- ordered InAs0.25P0.75 in Amm2, No. 38, p-type transport: HSE06 with spin–orbit coupling highest power factor over relaxation time (with a coefficient of at least 100 microvolt per K, 300 K) 8.0 ×10¹⁰ W/(m K² s)
- BaCa2S3 in P-3m1, holes: HSE06 with spin–orbit coupling highest power factor over relaxation time (with a coefficient of at least 100 microvolt per K, 300 K) 7.3 ×10¹⁰ W/(m K² s)
- tugtupite (Na4BeAlSi4O12Cl), mobile electrons: HSE06 with spin–orbit coupling highest power factor over relaxation time (300 K) 3.0 ×10¹⁰ W/(m K² s), highest power factor over relaxation time (600 K) 8.3 ×10¹⁰ W/(m K² s), highest power factor over relaxation time (900 K) 15 ×10¹⁰ W/(m K² s)
- Sb2Se3 in C2/m, No. 12, p-type transport: r²SCAN with spin–orbit coupling (remark: The undoped crystal's own electrons and holes change the coefficient by 10 μV/K or more up to 10¹⁸ per cm³ at 600 K and up to 10¹⁹ at 900 K, and the second set's often at heavier doping and lower temperature too. Those values, of which some even have their sign reversed, hang on the gap, and on giving electrons and holes the same relaxation time. r2SCAN usually makes a gap too narrow. HSE06 gives these bands a gap of 0.75 eV) highest power factor over relaxation time (with a coefficient of at least 100 microvolt per K, 300 K) 16 ×10¹⁰ W/(m K² s)